formula  symmetry  system  method  remark  result
antipolar o-HfO₂ (Pbca) with 6.25% of cation sites occupied by Al and 6.25% by Nb  -  on a (001) polar-phase template at 0% epitaxial strain, in its own energetically favored orientation, one Hf₂₈Al₂Nb₂O₆₄ quasirandom configuration  r2SCAN  not checked against measurements  energy relative to the polar orthorhombic Pca2_1 film 16.3 meV per formula unit
S on N's site with added H near the interface of Si3N4 on the polar faces of GaN  -  3.9 Å deep in GaN, interface 1, Ga-face (0001) GaN/Si₃N₄  HISS  one site in one model; not checked against measurements  passivation reaction energy relative to H₂ molecules, with the Fermi level at GaN midgap (negative if exothermic) 0.89 eV
TiB2  P6/mmm  N migration by the interstitial mechanism, in the fastest direction, along [001], under 1 bar each of NH3 and H2, as if the solution stayed dilute and no compound formed  r2SCAN+rVV10 + harmonic transition-state theory on rescaled r2SCAN geometries and vibrations  not checked against measurements; one hop wasn't confirmed by a DFT saddle, so a barrier may be higher; reaching this path from the most stable site may cost more  log10 permeability in atoms/(m·s) at 100 °C -52.8; log10 permeability in atoms/(m·s) at 400 °C -18.8; log10 permeability in atoms/(m·s) at 800 °C -2.9
gaseous GaCl(NEtMe)  -  name: chloro(ethylmethylamido)gallium  binary-encounter-Bethe (BEB) theory on G0W0 levels//ωB97X-D3(BJ)  not checked against measurements  Maxwellian-averaged ionization rate coefficient at an electron temperature of 2 eV 6e-16 m³/s; Maxwellian-averaged ionization rate coefficient at an electron temperature of 3 eV 4.3e-15 m³/s; Maxwellian-averaged ionization rate coefficient at an electron temperature of 5 eV 2.6e-14 m³/s; Maxwellian-averaged ionization rate coefficient at an electron temperature of 10 eV 1.3e-13 m³/s
an O vacancy near the interface of Al2O3 on 4H-SiC(0001)  -  3.4 Å into the amorphous Al2O3 from interface 1, the Si face, (0001), of 4H-SiC against Al2O3, total charge +1, reaction: H in the O vacancy → the vacancy + H on a nearby anion  r2SCAN + harmonic transition-state theory  one path at one site in one model; may include a change elsewhere in the stack; more than one step, with one saddle converged; the products have a lower arrangement; only H's modes are counted; no tunnelling; not checked against measurements  reverse H/D kinetic isotope effect at 125 °C 5.1; reverse H/D kinetic isotope effect at 400 °C 2.7
bare beta-Si₃N₄ (0001)  -  band of the rock of CH3 bonded to C (mixed with the rock of CH2 bonded to C and N; the 3rd highest in wavenumber of 3 such; one mode per cell) at the reacting site after the step Hf(NEtMe)4 → Hf(NEtMe)3* + NEtMe*, cell area 1.5 nm²  r2SCAN+rVV10  the product may have lower forms  assigned motion's contribution to the vibrational band 46 %
pristine GaN(101̄0)  -  etch step F2(g) → 2 F (each on 1 Ga) (F2 breaking its F-F bond), 0.99 nm² surface cell  HSE06-D3(BJ)//r2SCAN+rVV10  -  computed E_g of the thin slab before reaction, surface states included 2.82 eV; energy of the highest occupied state of the initial slab, referenced to vacuum -6.32 eV; vacuum-referenced lowest unoccupied eigenvalue of the slab prior to the step -3.50 eV; computed thin-slab band gap including surface states with the products adsorbed 1.78 eV
amorphous In-Ga-Zn oxide (In:Ga:Zn = 1:2:1)  -  In atom (with a share of the trapped electrons; neighbours O at 2.21, 2.26 and 2.31 Å; nearest metal Zn at 2.75 Å; 1.64 Å from the defect) at an O vacancy holding one H (charge -1; as H on metal; the missing O was bonded to 1 In, 1 Ga and 1 Zn; nearest metals In at 1.6 Å, Zn at 1.9 Å, Ga at 2.1 Å, Ga at 3.1 Å and Ga at 3.3 Å)  HSE06 on r2SCAN geometries  such values missed their lab check, which had only other elements; a learned potential made the glass; it may ionize in a larger cell; metals trap two of the electrons, and in HSE06 such forms are almost never as stable as charge +1; includes a lasting rearrangement of the glass  ¹¹⁵In NQCC (C_Q) -245 MHz; asymmetry η_Q of the quadrupole coupling tensor 0.33